First-principles data

Q: What does HSEsol give for the (100) surface plane of In2BSb3 (space group No. 119) (4.2 Å thick layer) (remark: doubtful: it includes the strain energy of another functional's geometry)?
A: The surface energy is 0.42 J/m².

Task: estimate the LDA result for the (10-10) surface of AuBi2Sb (space group R-3m) (7.4 Å film).
Answer: density of states within about 0.2 eV of the Fermi level 0.296 states/eV per atom

Task: estimate the MACE-MPA-0 (machine-learned potential) result for the (10-11) surface plane of Al3Co2 (space group No. 166) (4.7 Å thick layer).
Answer: surface energy 1.65 J/m²

Q: What does HSE06 give for the (110) surface plane of ZnNi2Sc (space group No. 123) (6.6 Å thick layer) (remark: doubtful)?
A: The density of states within about 0.2 eV of the Fermi level is 0.325 states/eV per atom.